Simulation summary

Q: What does r2SCAN give for the (1 0 1) surface of La3CoCu (P-1, no. 2) (treated as non-magnetic)?
A: The E_surf is 0.71 J/m².

Task: estimate the r2SCAN result for the (10-11) surface of 8H-silicon carbide (remark: may be polar).
Answer: E_surf 3.72 J/m²
Experimentally, SiC (hexagonal, P63mc) has a mean surface energy of 3 J/m².

Task: estimate the r2SCAN result for the (110) surface of HfVTc (Imma).
Answer: E_surf 3.02 J/m²

Task: estimate the r2SCAN result for the (0001) surface of YZnGe (P6_3/mmc, no. 194).
Answer: E_surf 1.52 J/m²

Task: estimate the r2SCAN result for the (10-11) surface of Li4Pt3Si (R32, no. 155).
Answer: E_surf 1.11 J/m²

Q: What does r2SCAN give for the (0 3 1) surface of Zr2Rh5Ga (Pbam, no. 55)?
A: The E_surf is 2.30 J/m².

Task: estimate the r2SCAN+rVV10 result for the (0 0 1) surface of K2Ag2SnSe4 (P2/c, no. 13).
Answer: E_surf 0.38 J/m²

Task: estimate the r2SCAN result for the (1 3 0) surface of ZrTi2Ni (Cmcm, no. 63) (treated as non-magnetic).
Answer: E_surf 2.19 J/m²

Q: What does r2SCAN give for the (1 0 2) surface of BeAl2SiN4 (I-42m, no. 121)?
A: The E_surf is 2.59 J/m².

Task: estimate the r2SCAN result for the (10-11) surface of NiAuSn (P6_3/mmc, no. 194) (treated as non-magnetic) (remark: perhaps lowered by a distortion).
Answer: E_surf 0.01 J/m²

Task: estimate the r2SCAN result for the (041) surface of Sc2Ni2Si3 (Cmcm) (no spin).
Answer: E_surf 1.72 J/m²

Q: What does r2SCAN give for the (0 0 1) surface of Ti4AlSi7 (I-4m2, no. 119)?
A: The E_surf is 1.76 J/m².